Q: What does r2SCAN+rVV10 give for amorphous Al24.9Y14.4Zr4.4O33.8N22.5 (remark: a learned potential made the glass)?
A: The density is 4.133 g/cm³, the Young's modulus is 138 GPa, the average cation coordination number is 4.86, the average bond length is 2.078 Å and the energy of formation is -2.64 eV per atom.

Q: What does r2SCAN give for Ge-As-Te-Se glass (29 at.% As, 29 at.% Te and 12 at.% Se, balance Ge) (remark: a learned potential made the glass)?
A: The static relative permittivity ε_r is 20.7.

Task: estimate the r2SCAN+rVV10 result for titanium lanthanum hafnium oxide glass (Ti0.85La0.1Hf0.05O1.95) (remark: a learned potential made the glass).
Answer: density 4.574 g/cm³, Young's modulus 130 GPa, average cation coordination number 6.02, average bond length 2.032 Å and energy of formation -3.39 eV per atom

Q: What does r2SCAN with HSE06's shift give for hafnium yttrium silicon strontium oxide glass (Y/(Hf+Y+Si+Sr) = 0.27, Si/(Hf+Y+Si+Sr) = 0.21, Sr/(Hf+Y+Si+Sr) = 0.18) (remark: a learned potential made the glass)?
A: The calculated E_g (Tauc) is 5.74 eV and the RI at 633 nm is 1.887.

Q: What does r2SCAN with HSE06's shift give for hafnium tantalum aluminum oxide glass (Hf0.85Ta0.1Al0.05O2.025) (remark: a learned potential made the glass)?
A: The calculated E_g (Tauc) is 5.07 eV and the RI at 633 nm is 2.077.

Q: What does r2SCAN give for lanthanum aluminum strontium oxide glass (Al/(La+Al+Sr) = 0.29, Sr/(La+Al+Sr) = 0.18) (remark: a learned potential made the glass)?
A: The static relative permittivity ε_r is 18.8.

Task: estimate the r2SCAN result for tantalum zirconium titanium oxide glass (Zr/(Ta+Zr+Ti) = 0.43, Ti/(Ta+Zr+Ti) = 0.14) (remark: a learned potential made the glass).
Answer: static relative permittivity ε_r 20.9

Q: What does r2SCAN give for glassy Ni-Ti-Si (28 at.% Ti and 6 at.% Si, balance Ni) (remark: a learned potential made the glass)?
A: The density is 7.379 g/cm³, the CN_avg is 12.1, the average bond length is 2.575 Å and the energy of formation is -0.351 eV per atom.

Q: What does r2SCAN give for hafnium niobium silicon oxide glass (Nb/(Hf+Nb+Si) = 0.14, Si/(Hf+Nb+Si) = 0.12) (remark: a learned potential made the glass)?
A: The static relative permittivity ε_r is 16.8.

Task: estimate the r2SCAN with HSE06's shift result for zinc tungsten magnesium gallium oxide glass (W/(Zn+W+Mg+Ga) = 0.18, Mg/(Zn+W+Mg+Ga) = 0.09, Ga/(Zn+W+Mg+Ga) = 0.07) (remark: a learned potential made the glass).
Answer: RI at 633 nm 1.960

Task: estimate the r2SCAN with HSE06's shift result for Te-Ge-S glass (32 at.% Ge and 16 at.% S, balance Te) (remark: a learned potential made the glass).
Answer: RI at 1550 nm 3.828

Q: What does r2SCAN with HSE06's shift give for amorphous Ge7S82Se11 (remark: a learned potential made the glass)?
A: The RI at 1550 nm is 2.112.

Task: estimate the r2SCAN with HSE06's shift result for amorphous As31Se52Te17 (remark: a learned potential made the glass; this method failed a lab check: Tauc gap, between like materials).
Answer: calculated E_g (Tauc) 1.13 eV

Q: What does r2SCAN with HSE06's shift give for aluminum yttrium silicon oxide glass (Y/(Al+Y+Si) = 0.29, Si/(Al+Y+Si) = 0.13) (remark: a learned potential made the glass)?
A: The calculated E_g (Tauc) is 5.95 eV and the RI at 633 nm is 1.733.

Q: What does r2SCAN with HSE06's shift give for Ge-S-As-Te glass (25 at.% S, 22 at.% As and 16 at.% Te, balance Ge) (remark: a learned potential made the glass; this method failed a lab check: Tauc gap, between like materials)?
A: The calculated E_g (Tauc) is 0.779 eV.

Task: estimate the HSE06 result for amorphous Si79Mg21 oxide (remark: a learned potential made the glass).
Answer: calculated band gap including tail states 5.55 eV